formula & space group & system & functional & remark & result \\
\hline
amorphous TiO2 & - & reaction Ti-O + CH3OH → Ti-OCH3 + H-O of one molecule with one Ti-O bond, at one 1.97 Å bond picked as typical, with the attacked Ti bonded to 6 O, and the leaving O to 3 Ti at angles of 102° and 145° to the bond & PBE0-D3(BJ) on r2SCAN+rVV10 geometries & the same calculation in r2SCAN+rVV10 missed its lab check on reaction energies; a learned potential made the glass; other bonds change too; the search is unsure in glasses with a metal; the attacked bond doesn't fully break & ΔE_r with respect to the isolated gas molecule and the empty glass host (exothermic if < 0) 2.50 eV \\
α-Al2O3 & R-3c & Ca on Al's site next to Mg on Al's site, in its lowest form at each charge & r²SCAN & the supercell may bias an open shell's anisotropy; not checked against measurements & P_min (q = -1, E_F at VBM), lowest principal value of the elastic dipole tensor P_ij (P > 0 for expansion) 15.9 eV; middle principal elastic dipole moment at charge -1, Fermi level at VBM (sign convention: positive expands the crystal) 28.5 eV; maximum principal elastic dipole, charge -1, E_F − E_VBM = 0 (positive for expansion) 34.5 eV \\
amorphous HfO2 with 6.7 OH per nm², then modified (added HF: 6.7 per nm²) & - & recoil ejection of H2O from the surface, H2O launched outward along the normal with 1.017 eV, all its atoms at one velocity, no covalent anchoring, H topmost atom, cell area 1.19 nm², 0 K, one run & r2SCAN molecular dynamics & may be off, as the trajectory didn't conserve energy well; a learned potential made the glass & net rise of the H2O over the first 16.3 fs 0.52 Å; net rise of the H2O over the first 34.3 fs 1.01 Å; net rise of the H2O over the first 56.8 fs 1.52 Å; net rise of the H2O over the first 82.3 fs 2.01 Å; net rise of the H2O over the first 112.3 fs 2.52 Å \\
a-InGaZnO (In:Ga:Zn = 2:1:2) & - & O atom (neighbours Zn at 2.05 Å (which has 4 O), In at 2.08 Å (4 O), In at 2.10 Å (6 O), In at 2.17 Å (5 O); 2.25 Å from the defect) at an O vacancy (charge +2; the missing O was bonded to 1 In and 3 Zn; nearest metals Zn at 1.9 Å, Zn at 2.4 Å, Zn at 2.4 Å, In at 2.6 Å and Zn at 3.1 Å) & r²SCAN & such values missed their lab check; a learned potential made the glass & ¹⁷O quadrupolar coupling constant C_Q 2.22 MHz; quadrupole asymmetry parameter η 0.74 \\
orthorhombic Ca1 Cu1 Sn1 & Imm2 & crystal structure from r2SCAN, cell edges a, c, b in order of increasing length & HSE06 + Boltzmann transport with a constant mean free path & the same calculation in r2SCAN missed its lab check; so anisotropic that a polycrystal's value can lie far from the mean & ordinary Hall effect (OHE) coefficient in a weak a-axis magnetic field at 295 K (negative for electrons) 3.80 ×10⁻¹⁰ m³/C; ordinary R_H (B ∥ b, B → 0, 295 K) 5.42 ×10⁻¹⁰ m³/C; 295 K low-field ordinary Hall coefficient (B along c, electrons negative, holes positive) 2.59 ×10⁻¹⁰ m³/C; direction-averaged ordinary low-field Hall coefficient R_H at 295 K (negative for electrons) 3.94 ×10⁻¹⁰ m³/C \\
a-InGaZnO (In:Ga:Zn = 4:1:1) & - & nearest metal to an H on metal at interstitial H (charge -1) & LAK on r2SCAN geometries & such values missed their lab check; a learned potential made the glass; some sites include a lasting rearrangement of the glass; most sites probably have a lower form & mean absolute ⁶⁷Zn NQCC (C_Q) across 10 sites where that atom is Zn 25.3 MHz; unsigned ⁶⁷Zn QCC (C_Q), min. over 10 Zn sites 18.2 MHz; maximum magnitude of the ⁶⁷Zn quadrupolar coupling constant C_Q over 10 sites where that atom is Zn 39.2 MHz; 1σ variation over 10 Zn sites in the unsigned ⁶⁷Zn NMR quadrupolar coupling C_Q 7.1 MHz; mean abs(C_Q) of ⁶⁷Zn over 7 sites coordinated by 3 O and 1 H 26.1 MHz; mean abs(C_Q) of ⁶⁷Zn over 3 sites coordinated by 4 O and 1 H 23.3 MHz \\
reaction Co(iPr-dad)2* → Co(iPr-dad)* + iPr-dad* on Si-terminated CoSi2(111) precovered with 5.4 Cl per nm² & - & 1.49 nm² cell, iPr-dad: 1,4-diisopropyl-1,4-diazabutadiene & r2SCAN+rVV10//rev-vdW-DF2 & the same calculation in rev-vdW-DF2 missed its lab check on clean surfaces' barriers; DFT didn't follow the whole path; it binds differently on the clean surface & ΔE_a,app (covered − clean), with gas-phase reference states 0.99 eV \\
substitutional Mo at the Ni site 4.3 Å below the Al-terminated NiAl(100) surface & - & - & RPBE on rescaled rev-vdW-DF2 geometries & the same calculation in rev-vdW-DF2 missed its lab check on pure metals; the clean slab may be magnetic & energy to replace one nickel atom with molybdenum, using solid molybdenum and ferromagnetic solid nickel as reservoirs 1.78 eV \\